Crystal & Space group & Method & Hole effective mass (harmonic mean over directions) [m₀] & Median energy of optical transitions [eV] \\
\hline
AlHf2NbO8 & I-4m2 & r²SCAN & 2.104 & 8.674 \\